Computed values

* Ag2MgGeS4 (I-4, No. 82), Ge-site Sb: HSE06 hybrid DFT transition level above valence band (+1/0) 1.51 eV, transition level below conduction band (+1/0) 0.92 eV, transition level above valence band (0/-1) 1.91 eV, transition level below conduction band (0/-1) 0.51 eV
* NbxMn1−xB2 (x = 0.5) (P6/mmm, No. 191), configurationally random alloy: r2SCAN meta-GGA mixing energy 29.4 meV/atom, interaction parameter 0.353 eV per shared site, density 6.00 g/cm³, volume above Vegard's law 3.3 %
* C (carbon) (Fd-3m, No. 227), lattice vacancy: HSE06 hybrid DFT (remark: another spin is within 0.1 eV) net spin moment (charge 0) 0 μB
* MnTi2O4(110) surface (I4_1/a, No. 88), top layer O, then Ti2O2, from the bulk band edges: r2SCAN+U ionization potential 3.67 eV
* cubic yttria, defect pair of Y-site Si and Y-site Si: r2SCAN meta-GGA (remark: the host may rearrange around Si_Y–Si_Y(-2)) binding energy (positive if they attract) (Si_Y(-1) + Si_Y(-1) → Si_Y–Si_Y(-2)) 0.50 eV
* alpha-magnesium bismuthide, Bi-site N, in the growth that favours it most: r2SCAN+rVV10 with HSE06 band edges formation energy with Fermi level at valence band top (charge 0) 1.60 eV, formation energy with Fermi level at valence band top (charge -2) 2.97 eV
* RbCON4H(011) surface (P-1, No. 2), top layer N, then N and N: r2SCAN meta-GGA outer atoms move out from slab middle (N) -0.26 Å
* BaLaAuSeS2 (Cmcm, No. 63), Ba-site Y, in the growth that favours it most: r2SCAN+rVV10 with HSE06 band edges (remark: further charges may be stable) formation energy with Fermi level at valence band top (charge +1) 0.41 eV, formation energy with Fermi level at valence band top (charge -1) 3.92 eV
* Li2MgBr4 (Cmmm, No. 65), Mg-site Sc, in the growth that favours it most: r2SCAN with HSE06 band edges formation energy with Fermi level at valence band top (charge +1) -3.64 eV, formation energy with Fermi level at valence band top (charge 0) 0.45 eV, formation energy with Fermi level at valence band top (charge -1) 6.25 eV, formation energy with Fermi level at valence band top (charge -2) 12.09 eV, formation energy with Fermi level at valence band top (charge -3) 18.61 eV
* MnGaBrCl4 (C2/m): r2SCAN+U+rVV10 layer thickness between outermost nuclei 3.78 Å, layer spacing in the crystal 5.99 Å, shortest contact between layers 3.63 Å
* Fe2Pd3Au(100) surface (P4/mmm, No. 123), top layer half a plane of Fe2Au, then 3 Pd: r2SCAN meta-GGA outer atoms move out from slab middle (Fe) -0.33 Å, outer atoms move out from slab middle (Au) 0.11 Å
* KCa4(BO3)3 (Ama2, No. 40), vacant K site, in the growth that favours it most: r2SCAN with HSE06 band edges (remark: further charges may be stable) formation energy with Fermi level in mid gap -1.02 eV